When the gas-phase dissociative electron attachment e⁻ + InH2(NMe2) → InH2⁻ + NMe2 is calculated with B2GP-PLYP-D3(BJ)//ωB97X-D3(BJ) (remark: not checked against measurements), the thermodynamic threshold energy at 0 K is 1.46 eV. When the gas-phase dissociative ionization e⁻ + (CF3)2CO → CF3C(O)CF2⁺ + F + 2 e⁻ (parent molecule: hexafluoroacetone) is calculated with ωB97M-V//ωB97X-D3(BJ), the thermodynamic threshold energy at 0 K is 14.21 eV. We ran CCSD(T)//ωB97X-D3(BJ) on the gas-phase dissociative electron attachment e⁻ + GaMe2(GeH3) → GaMe2⁻ + GeH3 (remark: not checked against measurements) and found that its thermodynamic threshold energy at 0 K is 1.89 eV. We ran ωB97M-V//ωB97X-D3(BJ) on the gas-phase ion-pair formation e⁻ + RhBr(CO)3 → Rh(CO)3⁺ + Br⁻ + e⁻ (remark: not checked against measurements) and found that its thermodynamic threshold energy at 0 K is 7.21 eV. We ran B2GP-PLYP-D3(BJ)//ωB97X-D3(BJ) on dissociative electron attachment to gas-phase Fe(CO)(NO) producing Fe(NO)⁻ and CO (remark: not checked against measurements) and found that its thermodynamic threshold energy at 0 K is -0.12 eV. When the gas-phase dissociative electron attachment e⁻ + GeMe2(vinyl) → GeMe2 + C2H3⁻ is calculated with r2SCAN-D4//ωB97X-D3(BJ) (remark: not checked against measurements; a structure keeps a stray imaginary mode), the thermodynamic threshold energy at 0 K is 2.02 eV. We ran CCSD(T)//ωB97X-D3(BJ) on the reaction B(CF$_3$)Cl$_2$(g) + e⁻ → B(CF$_3$)Cl⁻(g) + Cl(g) (remark: not checked against measurements; a ground state's spin is unsure) and found that its thermodynamic threshold energy at 0 K is 3.58 eV. When the gas-phase dissociative electron attachment e⁻ + SiH2Me → SiH2 + CH3⁻ is calculated with CCSD(T)//ωB97X-D3(BJ) (remark: not checked against measurements), the thermodynamic threshold energy at 0 K is 2.67 eV. We ran B2GP-PLYP-D3(BJ)//ωB97X-D3(BJ) on the gas-phase dissociative ionization e⁻ + SnMe3(SiCl3) → SnMe2(SiCl3) + CH3⁺ + 2 e⁻ (remark: not checked against measurements) and found that its thermodynamic threshold energy at 0 K is 12.64 eV. When dissociative electron ionisation of an isolated Co(CO)(NO)(OH$_2$) molecule into Co(CO)(OH$_2$)⁺, neutral NO and 2 outgoing electrons is calculated with CCSD(T)//ωB97X-D3(BJ) (remark: not checked against measurements; a large triples correction), the thermodynamic threshold energy at 0 K is 8.03 eV. We ran r2SCAN-D4//ωB97X-D3(BJ) on the gas-phase dissociative electron attachment e⁻ + SiF3(hfac) → SiF2(hfac) + F⁻ (hfac: hexafluoroacetylacetonato) (remark: not checked against measurements) and found that its thermodynamic threshold energy at 0 K is 1.05 eV. When dissociative electron attachment to gas-phase GaH(OH) producing GaH⁻ and OH is calculated with ωB97M-V//ωB97X-D3(BJ) (remark: not checked against measurements), the thermodynamic threshold energy at 0 K is 2.80 eV. We ran B2GP-PLYP-D3(BJ)//ωB97X-D3(BJ) on the gas-phase ion-pair formation e⁻ + GeCl3(OtBu) → GeCl3⁻ + OtBu⁺ (rearranged) + e⁻ (remark: not checked against measurements) and found that its thermodynamic threshold energy at 0 K is 5.83 eV. We ran r2SCAN-D4//ωB97X-D3(BJ) on the gas-phase dissociative ionization e⁻ + TiCp(NMe2) → Ti(NMe2)⁺ + Cp + 2 e⁻ (remark: not checked against measurements) and found that its thermodynamic threshold energy at 0 K is 10.06 eV. When the gas-phase dissociative ionization e⁻ + ZnMe(CH2SiMe3) → Zn(CH2SiMe3)⁺ + CH3 + 2 e⁻ is calculated with r2SCAN-D4//ωB97X-D3(BJ) (remark: not checked against measurements), the thermodynamic threshold energy at 0 K is 9.87 eV. When the gas-phase dissociative ionization e⁻ + MoO(acac) → Mo(acac) + O⁺ + 2 e⁻ (acac: acetylacetonato) is calculated with r2SCAN-D4//ωB97X-D3(BJ) (remark: not checked against measurements; a ground state's spin is unsure), the thermodynamic threshold energy at 0 K is 20.99 eV.